Calculated properties

amorphous 2:1:2 indium-gallium-zinc oxide, O atom (neighbours Ga at 1.82 Å (which has 4 O), Zn at 2.02 Å (3 O), In at 2.31 Å (6 O), In at 2.42 Å (6 O); 3.15 Å from the defect) at an O vacancy holding one H (charge +1; as H on metal; the missing O was bonded to 3 In and 1 Zn; nearest metals In at 1.8 Å, Zn at 2.0 Å, In at 2.2 Å, Ga at 3.5 Å and Zn at 3.7 Å) | r2SCAN ΔSCF (remark: not checked against measurements; a learned potential made the glass; includes a lasting rearrangement of the glass; without the cell's charged background, about 0.2 eV higher per unit of positive charge) | XPS chemical shift ΔE_b of the O 1s level relative to its mean in the defect-free film 0.25 eV
antipolar Pbca phase of Hf0.5Zr0.5O2 with Ca substituted on 6.25% of the cation sites and 3.12% of the O sites vacant for charge compensation, clamped to the polar phase's (111) plane at 0% biaxial strain, in its own lowest orientation, one quasi-random Hf15Zr15Ca2O62 cell | r2SCAN (remark: not checked against measurements) | pseudocubic short-axis length 5.035 Å | second-longest pseudocubic lattice parameter 5.121 Å | longest cell edge in the pseudocubic setting 5.271 Å
diffusion of the Si vacancy along the coincidence interface of Si-terminated CoSi2(111) with Ti(0001), matched at 7:12 surface cells, rotated by 10.9°, Ti strained by -2.2% and -2.2% | r2SCAN (remark: this method missed its lab check; an idealized interface; metastable, as the host can rebuild around the defect; the host has moments that may be an artifact; not relaxed in its magnetic state; the interface was relaxed in a higher electronic state) | barrier height for diffusive migration along [-101] 1.60 eV | barrier height for diffusive migration along [1-21] 1.60 eV | lowest-direction migration energy relative to bulk -0.31 eV | migration barrier in the easiest direction minus the bulk's, plus the segregation energy -1.11 eV
β-Si3N4(0001) covered with NH2 (6.0 nm⁻²) and NH (6.0 nm⁻²), band of the scissor of NH2 bonded to Hf and Si (one mode per cell) at the reacting site after the step N-Hf(NH2)(NEtMe)2* + NH3 → N-Hf(NH2)2(NEtMe)* + HNEtMe (earlier: Hf(NEtMe)4 binds at N-H and loses NEtMe as HNEtMe, then NH3 replaces the grafted group's NEtMe with NH2, releasing HNEtMe), 1.5 nm² cell | PBEsol (remark: not checked against measurements; the product may have lower forms; rough, from few k-points) | in-plane IR intensity per cell (x + y) 66 km/mol
interstitial Ti in amorphous Si4O5N2, charge 0, mean over cells' lowest sites | PBEsol on r2SCAN geometries (remark: not checked against measurements; a learned potential made the glass) | solution energy with bulk titanium as the reference state 0.69 eV | solution energy relative to a free Ti atom -5.13 eV
W at the Σ9 (114)[1-10] symmetric tilt boundary in face-centred cubic Rh, substituting for Rh, 0.82 solute atoms per nm² | LAK + Landauer transport (remark: the same calculation in r2SCAN missed its lab check on pure metals' clean boundaries; may not be converged) | segregation-induced change in GB specific resistance 0.023 fΩ m² | Sharvin-corrected specific resistance 0.422 fΩ m² | electron reflection coefficient R (mean) 50.2 % | Landauer conductance per unit area 1.191 ×10¹⁵ S/m²
P-substituted Si dangling-bond center (two C and one N back-bond neighbors) near the interface of nitrided SiO2 with the (11-20) face of 4H-SiC, 0.7 Å into the 4H-SiC from interface 1 | HSE06 (remark: one site in one model) | net spin moment of the cell at charge +2 0.00 μB | shortest bond length of the P atom, to N, charge state +2 1.614 Å | partial charge of the phosphorus atom from intrinsic atomic orbitals, charge state +2 1.41 e
NH2OH + SiH(OH)(SiH3)2 → Si(OH)(ONH2)(SiH3)2 + H2 (in water), undissociated molecules at 1 mol/L in pure water, no explicit solvent | PBE0-D3(BJ)/SMD//B3LYP-D4 (remark: checked against only a few measurements) | Gibbs free energy of reaction at 25 °C -55.5 kJ/mol
(Mg, Ti) co-doped layered hexagonal Al0.67Sc0.33N with 4.17% Mg and 4.17% Ti on the cation sites, layers held flat, stress-free, one quasi-random Al28Sc16Ti2Mg2N48 cell | r2SCAN+rVV10 | volume per cation site 22.09 Å^3 | c/a axial ratio 1.243
oxidative addition MoI4(g) + H2O(g) → MoH(OH)I4(g) | PW6B95-D3(BJ)//ωB97X-D3(BJ) (remark: the same calculation in ωB97M-V missed its lab check on transition metals' reaction enthalpies) | Δ_rH(298 K) 102.0 kJ/mol
sinoite (disilicon dinitride oxide), P–F complex (P_Si–F_O), charge -1, spin 1/2, about C1 symmetry, nucleus: N with 2 Si at 1.66 to 1.67 Å and 1 P at 2.13 Å, 2.13 Å from the atom with the most spin | HSE06 (remark: this charge is never the stable one) | smallest-magnitude principal value of the ¹⁴N hyperfine tensor 56.3 MHz | principal component of A(¹⁴N) with the second-largest magnitude 56.6 MHz | largest-magnitude principal value of the ¹⁴N hyperfine tensor 72.8 MHz | core-polarization correction to the ¹⁴N Fermi-contact hyperfine coupling -4.48 MHz
amorphous In-Ga-Zn oxide (In:Ga:Zn = 2:3:1), O atom (bonded to 1 In, 1 Ga and 1 Zn at 1.84 to 2.12 Å), defect-free, quenched sample 8 | r2SCAN (remark: such values missed their lab check; a learned potential made the glass) | ¹⁷O quadrupole coupling C_Q (eQV_zz/h) 4.37 MHz | asymmetry η_Q of the quadrupole coupling tensor 0.47